Formula	Space group	System	Method	Remark	Result
ScAuSi	P-6m2, hexagonal	(11-20) slab, 8.4 Å thin film	HSE06	-	electronic DOS in a window of about ±0.2 eV centered on the Fermi energy 0.365 states/eV per atom
GaAl2BP4	Amm2, orthorhombic	Si atom occupying an Al lattice site (SiAl), 1 in every 8 substituted	PBEsol	-	ΔE_sub 1.06 eV
UBiTe	P4/nmm, tetragonal	neutral vacancy on the Bi sublattice (VBi), periodic cell with 24 atoms	PBEsol	-	mean outward NN displacement Δr around the defect -0.105 Å; maximum host-atom displacement 0.265 Å
HfZrZn4	Immm, orthorhombic	(100) slab, 4.3 Å thin film	HISS	-	computed energy gap 0.00 eV
AgIF6	Fm-3m, cubic	Pt atom occupying an Ag lattice site (PtAg), 1 in every 4 substituted	TM	doubtful	total magnetic moment per cell 0.340 μ_B; highest spin moment of any atom 0.055 μ_B
Nb2Se	-	(100) film, around 14 angstroms thick, outermost niobium swapped out for antimony	optB88-vdW	-	electronic DOS in a window of about ±0.2 eV centered on the Fermi energy 0.452 states/eV per atom
Ta4InC2As	P-6m2, hexagonal	neutral vacancy on the As sublattice (VAs), 32-site supercell, all Δμ = 0 relative to the elemental phases	r²SCAN-L	doubtful: it includes the strain energy of another functional's geometry	formation energy 1.90 eV
TiPt3S8	P-3m1, trigonal	neutral vacancy on the S sublattice (VS) (site 2 of 4), 48-site supercell, all Δμ = 0 relative to the elemental phases	optB88-vdW	doubtful: it includes the strain energy of another functional's geometry	formation energy 1.97 eV
LaPtSbO6	P312, trigonal	neutral vacancy on the Sb sublattice (VSb), periodic cell with 54 atoms	r2SCAN	-	total magnetic moment per cell 5 μ_B; highest spin moment of any atom 0.465 μ_B
Zn2ZrF8	C2/m, monoclinic	(001) slab, 12.8 Å thin film	r2SCAN	-	E_vac − E_VBM 8.61 eV
Ta2RuPt	C2/m, monoclinic	(001) slab, 4.8 Å thin film	HSE06	-	computed energy gap 0.00 eV
TaIr	Pmma, orthorhombic	As atom occupying an Ir lattice site (AsIr) (site 1 of 2), 1 in every 12 substituted	MS-PBEl	doubtful: it includes the strain energy of another functional's geometry	ΔE_sub 1.37 eV
Al4PAs3	Pm, monoclinic	neutral vacancy on the As sublattice (VAs) (site 3 of 3), periodic cell with 32 atoms	PBEsol+D3(BJ)	-	total magnetic moment per cell 1 μ_B; highest spin moment of any atom 0.191 μ_B
NbWSnS6	-	P atom occupying a S lattice site (PS) (next to 2 Nb and 1 W) in a sheet, 1 in every 30 substituted	HSE06	-	electronic DOS in a window of about ±0.4 eV centered on the Fermi energy 0.209 states/eV per atom
Y2Sc2Ge2N	I4/mmm	neutral Y-on-Sc antisite, 35-atom cell, from the pure elements	mBEEF	doubtful: it includes the strain energy of another functional's geometry	formation energy 0.79 eV
Y2Pt2In	P4/mbm	(100) surface, 11.5 Å film	r²SCAN+SOC	-	surface energy per unit area 1.47 J m-2
Ba3Zn2P4	C2/m	Ag substituting for Zn, 1 in 8	r2SCAN	-	computed E_LUMO − E_HOMO 0.000 eV
Ag2Cu3Al8	Cmmm, orthorhombic	(110) slab, 20.5 Å thin film	HSEsol	doubtful	work function 4.46 eV
ZrTa2WC4	R3m, rhombohedral	(11-20) slab, 6.3 Å thin film	optB88-vdW	-	electronic DOS in a window of about ±0.2 eV centered on the Fermi energy 0.451 states/eV per atom
CdGa4Sb4S	R3m, rhombohedral	(11-20) slab, 4.3 Å thin film	HSE06	-	mean NN distance 2.523 Å; height difference between the highest and lowest nuclei in the film 2.870 Å; shortest interatomic distance d_min 2.248 Å
PdPtSi4	Fdd2, orthorhombic	-	PBEsol	-	computed energy gap 0.00 eV
LaAg3Zn2	P63/mmc, hexagonal	(10-10) slab, 7.9 Å thin film	vdW-DF-C09	doubtful: it includes the strain energy of another functional's geometry	surface energy per unit area 1.54 J m-2
ZnCd3As4O14	P1	-	PBEsol	-	direction-averaged hole mass m_h (harmonic mean) 2.017 m0
Sc4PdNi3	R-3m	(10-10) surface, 3.9 Å film	HSE06	doubtful: it includes the strain energy of another functional's geometry	surface energy per unit area 1.49 J m-2